Calculations on La2BiH2I [P-3m1, No. 164] with DFT-r2SCAN yield an enthalpy of formation of -1.1 eV atom⁻¹.

Calculations on Ca8CdTl2 [C2/m] with DFT-r2SCAN yield an enthalpy of formation of -0.3 eV atom⁻¹.

With DFT-r2SCAN, we obtain for Ba3WO6 [P1, No. 1] an enthalpy of formation of -2.9 eV atom⁻¹.

With r2SCAN+rVV10, we obtain for KLiY2Cl8 [P2/m, No. 10] an enthalpy of formation of -2.5 eV atom⁻¹.

Calculations on NaGa2I3 [I4/mmm, No. 139] with r2SCAN+rVV10 yield an enthalpy of formation of -0.7 eV atom⁻¹.

With DFT-r2SCAN, we obtain for YPtGe2 [Immm, No. 71] an enthalpy of formation of -0.9 eV atom⁻¹.

With DFT-r2SCAN, we obtain for ordered Sc3Ga0.5Al0.5 [Pm-3, No. 200] an enthalpy of formation of -0.3 eV atom⁻¹.

Calculations on Ca2ScUS6 [P2_1/c, No. 14] with DFT-r2SCAN yield an enthalpy of formation of -2.1 eV atom⁻¹.

Calculations on K2BaTa2O7 [I4/mmm, No. 139] with DFT-r2SCAN yield an enthalpy of formation of -3.0 eV atom⁻¹.

With DFT-r2SCAN, we obtain for BaTiPdAs2 [I-4m2, No. 119] an enthalpy of formation of -1.1 eV atom⁻¹.

With DFT-r2SCAN, we obtain for Au5InGe [P4/mmm, No. 123] an enthalpy of formation of 0.0 eV atom⁻¹.

With DFT-r2SCAN, we obtain for NbFe6Ge6 [P6/mmm, No. 191] an enthalpy of formation of -0.1 eV atom⁻¹.